* (100)-oriented IrCs2ClBr5 surface (I4mm, tetragonal), 7.4 Å thin film: DFT-r2SCAN electron affinity χ 5.92 eV
* Zn3Mg5Se8 (Cmm2, orthorhombic): DFT-HSE06 computed largest gap near EF 3.052 eV, computed energy gap between occupied and unoccupied states 3.052 eV
* ScClI2 (C2/m, monoclinic): PET-OMat-S+D3(BJ) (machine-learned potential) ΔEf -1.85 eV/atom
* AgLaMgCa (P4mm, tetragonal), neutral La vacancy (V_La), vs. pure elements, 32 atoms/cell: DFT-HSE06 (remark: doubtful: it includes the strain energy of another functional's geometry) ΔEf 1.20 eV
* CoIrTa (P6_3/mmc, hexagonal), Nb-on-Ta substitution (Nb_Ta), doped with 25% niobium: GAM DOS within ~0.4 eV of EF 0.728 states/eV per atom
* (110)-oriented Cu2AgAu surface (Pmmm, orthorhombic), 4.4 Å thin film: DFT-PBEsol computed band gap 0.00 eV
* (100)-oriented AgNiCo2 surface (I4/mmm, tetragonal), 7.1 Å thin film: PBEsol+DMFT maximum PM-phase persistent d-shell moment 1.643 μ_B, instantaneous d-shell moment (maximum over sites) 1.866 μ_B
* Ga2BaGe2 (Cmcm, orthorhombic), neutral Ge self-interstitial (Ge_i), simulation box of 30 atoms: HSE12s DOS within ~0.4 eV of EF 0.175 states/eV per atom
* Re3Ta3S11Cl (P1, triclinic), middle pair: rVV10 (remark: doubtful: the reference from which the result counts may be unsound) binding energy Eb of the defect pair (negative for attraction) 0.637 eV
* (10-11)-oriented In4Sr2Ba3 surface (P-3m1, trigonal), 9.2 Å thin film: DFT-PBEsol computed band gap 0.00 eV
* Hf2TiGe2 (P4/mbm), (101) surface, 9.8 Å film: DFT-PBEsol DOS within ~0.2 eV of EF 0.984 states/eV per atom
* CrVO4-type InPO4 (Cmcm), Tl substituting for In, 1 in 6: DFT-HSE06 substitutional energy 2.81 eV